{"compound": "clean Si(001)-2×1 treated in a periodic cell of four dimers", "system": "reaction Si2H6(g) → Si2H5* + H* (dissociative adsorption) at the two atoms of one dimer (bare Si and bare Si), 1.18 nm² surface cell", "method": "r²SCAN+rVV10", "length of the new Si-Si bond in the product [Å]": 2.34, "length of the new H-Si bond in the product [Å]": 1.49}
{"compound": "aqueous-phase Ge–H bond breaking by the OH⁻ ion in GeH(GeH₃)F-H (a molecular model of germanium)", "system": "microsolvated by 3 extra waters, 1 mol/L etchant, associative route", "method": "ωB97M-V/SMD//B3LYP-D4", "remark": "this method missed its lab check; no saddle was found, so a constrained structure stands in for it", "electronic energy of the first transition state relative to the separated reactants (Ge-O forms) [kJ/mol]": -21.6, "electronic energy of the second transition state relative to the separated reactants (Ge-H breaks) [kJ/mol]": 35.5}
{"compound": "gas-phase bond fission of AlHBr₂ yielding AlBr₂ + H", "method": "CCSD(T)//ωB97X-D3(BJ)", "remark": "not checked against measurements", "bond dissociation energy at 0 K [eV]": 3.52}
{"compound": "ferroelectric LiNbO3", "space_group": "R3c", "system": "Ru on Nb's site", "method": "DFT-r2SCAN", "remark": "the spin is unsure", "unpaired electrons (charge +3)": 0.0, "unpaired electrons (charge +2)": 1, "unpaired electrons (charge +1)": 2, "unpaired electrons (charge 0)": 3, "unpaired electrons (charge -1)": 2, "unpaired electrons (charge -2)": 1}
{"compound": "a 5-layer stack of WS2 in AbA CaC AcA CaC AbA stacking", "system": "sites lettered from the bottom, anions in capitals", "method": "HSE06 on r²SCAN+rVV10 geometries", "remark": "not checked against measurements", "valence band maximum relative to the vacuum above (at Γ) [eV]": -5.576, "share of the valence band maximum on layer 1 from the bottom [%]": 7, "share of the valence band maximum on layer 2 from the bottom [%]": 26, "share of the valence band maximum on layer 3 from the bottom [%]": 34, "share of the valence band maximum on layer 4 from the bottom [%]": 26, "share of the valence band maximum on layer 5 from the bottom [%]": 7}
{"compound": "O interstitial in amorphous In-Ga-O (In:Ga = 1:5)", "system": "at a site where it rests at charge 0 as a peroxide ion, with O bonded to Ga at 1.97 Å, Ga at 2.01 Å, and O bonded to Ga at 1.95 Å, In at 2.23 Å, Fermi level at the conduction band minimum, against ½O2", "method": "DFT-r2SCAN", "remark": "a learned potential made the glass; not checked against measurements, and a related check on crystals missed; one site in one model", "formation energy (charge 0) [eV]": 0.74, "formation energy (charge -2) [eV]": -1.04}
{"compound": "OH-functionalized amorphous SiO₂ at 4.1 OH/nm²", "system": "etch step (*O)2Si(OH)2 + HF(g) → (*O)SiF(OH)2 + *OH (HF breaking the Si-O back bond; once the site has reacted with 1 H2O), four-coordinate Si site, Si-O = 1.61/1.63/1.63/1.63 Å in the initial state, 1.63 Å bond dissociates, 1.45 nm² periodic cell", "method": "RPBE//r²SCAN+rVV10", "remark": "not checked against measurements; one patch of a glass that a learned potential made; one site of one small amorphous model; the surface is metastable, as it has a lower form", "adsorption energy before reaction (negative if bound) [eV]": -0.27, "reaction energy (from the separated reactants to the product) [eV]": -0.32, "reaction energy (from the separated reactants to the product, at the best site found) [eV]": -0.36}
{"compound": "gaseous FeCpH", "system": "name: (cyclopentadienyl)hydridoiron", "method": "binary-encounter-Bethe (BEB) theory on Hartree-Fock orbitals with an ωB97M-V threshold", "remark": "not checked against measurements; Hartree-Fock's electronic state may differ from DFT's", "peak total electron-impact ionization cross section [Å²]": 14.1, "electron energy at the peak of the ionization cross section [eV]": 75}
{"compound": "In-Zn-O in the amorphous phase (In:Zn at. ratio 5:1)", "system": "O atom (neighbours In at 2.12 Å (which has 4 O), In at 2.23 Å (4 O), In at 2.25 Å (6 O), In at 2.33 Å (6 O); 2.53 Å from the defect) at an O vacancy (charge +1; the missing O was bonded to 3 In and 1 Zn; nearest metals In at 1.7 Å, Zn at 2.4 Å, In at 2.7 Å, In at 2.9 Å and In at 2.9 Å)", "method": "DFT-r2SCAN", "remark": "a learned potential made the glass; it may ionize in a larger cell; this form is never the stable one in HSE06", "net s spin on the atom (in its PAW sphere) [electrons]": 0.007, "net p spin on the atom (in its PAW sphere) [electrons]": 0.043}
{"compound": "reaction Co(iPr-amd)* → Co* + iPr-amd* on Co/Si-terminated CoSi2(110)", "system": "iPr-amd: N,N'-diisopropylacetamidinate", "method": "harmonic transition-state theory on r²SCAN+rVV10//rev-vdW-DF2", "remark": "the same calculation in rev-vdW-DF2 missed its lab check on barriers", "log10 of the forward rate constant in s⁻¹ (200 °C)": 8.6, "log10 of the forward rate constant in s⁻¹ (300 °C)": 9.2, "log10 of the forward rate constant in s⁻¹ (400 °C)": 9.7, "log10 of the backward rate constant in s⁻¹ (300 °C, per site at unit coverages)": 6.0}
{"compound": "m-hafnium(IV) oxide", "system": "Mo_Hf center, direction-averaged, q = +2, n_def = 1e20 cm⁻³, carrier-phonon scattering not included", "method": "HSE06 (partly with r²SCAN force constants) + T-matrix and Boltzmann transport", "remark": "the same calculation in r2SCAN missed its lab check on dopants that give free carriers; the defect's scattering is probably a little low; the host's anharmonic force constants fit less well than usual", "reduction of the lattice thermal conductivity at 300 K [%]": 12, "added thermal resistivity at 300 K [m K/kW]": 11}
{"compound": "In-Ga-O in the amorphous phase (In:Ga at. ratio 1:2)", "system": "In atom (neighbours O at 2.08, 2.09, 2.13, 2.20, 2.25 and 2.55 Å; nearest metal Ga at 2.98 Å; 4.0 Å from the defect) at an O vacancy (charge +1; the missing O was bonded to 1 In and 3 Ga; nearest metals Ga at 2.1 Å, In at 2.1 Å, Ga at 2.2 Å, Ga at 2.4 Å and Ga at 3.2 Å)", "method": "LAK on r²SCAN geometries", "remark": "not checked against measurements; a learned potential made the glass; it may ionize in a larger cell; the isotropic part lacks core polarization; this form is never the stable one in HSE06", "isotropic ¹¹⁵In hyperfine coupling [MHz]": 68.0, "principal ¹¹⁵In hyperfine value (smallest in size) [MHz]": 67.4, "principal ¹¹⁵In hyperfine value (middle in size) [MHz]": 67.5, "principal ¹¹⁵In hyperfine value (largest in size) [MHz]": 69.1}
{"compound": "unsupported 2-cation-layer ZrO₂ (010) slab cleaved from the monoclinic P21/c phase", "system": "zero adsorbate coverage", "method": "r²SCAN+rVV10", "remark": "not checked against measurements; it may have no barrier to the lower form; only metastable", "mean bond length in cation layer 1 (counted from the face with the higher vacuum level) [Å]": 2.084, "mean bond length in cation layer 2 (counted from the face with the higher vacuum level) [Å]": 2.048}
{"compound": "CHNH adsorbed on Al/Ni-terminated NiAl(110)", "method": "RPBE//rev-vdW-DF2", "remark": "the same calculation in rev-vdW-DF2 missed its lab check", "formation energy (against CH4(g), NH3(g) and H2(g)) [eV]": 2.31}
{"compound": "(100) face of face-centered cubic iridium with a periodic array of hydrogen adatoms (one per primitive surface mesh)", "system": "primitive surface mesh", "method": "r²SCAN + Boltzmann transport", "remark": "this method missed its lab check; the layer's order was imposed; the layer has no moiré or disorder to scatter from", "diffuseness 1 - p of electron scattering (share of drift momentum lost, 0 if specular)": 0.222, "added resistivity times thickness per surface of a thick film [μΩ cm nm]": 1.65}
{"compound": "amorphous InGaZnO₄ with a low mass density of 5.53 g cm⁻³", "system": "O atom (bonded to 2 In and 1 Zn at 1.89 to 2.05 Å), undefected host, quenched structure no. 6", "method": "HSE06 on r²SCAN geometries", "remark": "such values missed their lab check; a learned potential made the glass", "quadrupole coupling C_Q of ¹⁷O [MHz]": 5.17}
{"compound": "hydrogenated amorphous silicon carbon nitride (SiCN:H) with 39 at.% H (model composition Si₃₆N₂₂C₂₈H₅₄)", "system": "reaction Si-C + H2O → Si-OH + H-C of one molecule with one Si-C bond, avg. over 3 typical bond sites", "method": "rev-vdW-DF2 on r²SCAN+rVV10 geometries", "remark": "the same calculation in r2SCAN+rVV10 missed its lab check on reaction energies; the glass is a bond-switching model", "reaction energy (from the free gas and the empty glass, negative if favourable) [eV]": 0.63}
{"compound": "gas-phase dissociation ZnCl2(py) → ZnCl(py) + Cl", "system": "py: pyridine", "method": "r²SCAN-D4//ωB97X-D3(BJ)", "remark": "not checked against measurements", "bond dissociation energy at 0 K [eV]": 4.71}
{"compound": "bare TiN(100)", "system": "surface Ti atom (bonded to 5 N, and to 2 N of the adsorbate; 0.2 Å above the adsorbate-free surface's top heavy atom) beside intact adsorbed N2O, coverage 0.86 per nm²", "method": "RPBE ΔSCF on r²SCAN+rVV10 geometries", "remark": "its lab check passed, but had no case like this; at best metastable, as a reacted form is lower", "core-level Ti 2p3/2 binding-energy shift (relative to the substrate's own line) [eV]": 0.26}
{"compound": "aqueous oxidation of the Si-Si bond of SiH(OSiH3)(SiH3)-SiH3 (a cluster model of silicon's native oxide) by H2O2", "system": "3 extra explicit H2O, [etchant] = 1 M, multistep oxidation pathway", "method": "ωB97M-V/SMD//B3LYP-D4", "remark": "this method missed its lab check; in ωB97M-V/SMD it lies below a neighboring minimum, so is no barrier from that side", "Gibbs energy of the first transition state relative to the separated reactants (Si-O forms and 2 H transfers, 25 °C) [kJ/mol]": 72.9}
{"compound": "CH₃CHOH_ads on ruthenium (0001)", "method": "RPBE//rev-vdW-DF2", "remark": "the same calculation in rev-vdW-DF2 missed its lab check", "formation energy (against CH4(g), H2O(g) and H2(g)) [eV]": 2.47}
{"compound": "gaseous CrOCl4⁺", "system": "doublet, rearranged, cation of: tetrachlorooxochromium", "method": "ωB97X-D3(BJ)", "Cr-O distance [Å]": 1.501, "shortest Cr-Cl distance [Å]": 2.060}
{"compound": "gas-phase bond fission of LaCl₃(OH₂) yielding LaCl₂(OH₂) + Cl", "method": "PBE0-D3(BJ)//ωB97X-D3(BJ)", "remark": "not checked against measurements", "bond dissociation energy at 0 K [eV]": 5.45}
{"compound": "amorphous phase of La₂Si₂O₇", "system": "reaction La-O + H2O → La-OH + H-O of one molecule with one La-O bond, lowest of all such bonds tested", "method": "PBE0-D3(BJ) on r²SCAN+rVV10 geometries", "remark": "the same calculation in r2SCAN+rVV10 missed its lab check on reaction energies; a learned potential made the glass; the search is unsure in glasses with a metal; the attacked bond doesn't fully break", "reaction energy (from the free gas and the empty glass, negative if favourable) [eV]": -1.79}